DFT results

When wurtzite AlN with 4.17% Ga and 4.17% Gd on the cation sublattice (stress-free, one quasi-random Al44Ga2Gd2N48 cell, single domain) is calculated with r2SCAN+rVV10 (remark: not checked against measurements), the elastic modulus C11 is 375 GPa, the elastic modulus C12 is 140 GPa, the elastic modulus C13 is 111 GPa, the elastic modulus C33 is 361 GPa and the elastic modulus C44 is 111 GPa.

We ran r2SCAN+rVV10 on wurtzite AlN with 12.5% Sr and 12.5% Hf on the cation sublattice (stress-free, one quasi-random Al36Sr6Hf6N48 cell, single domain) (remark: not checked against measurements) and found that its elastic modulus C11 is 281 GPa, its elastic modulus C12 is 128 GPa, its elastic modulus C13 is 108 GPa, its elastic modulus C33 is 262 GPa and its elastic modulus C44 is 82 GPa.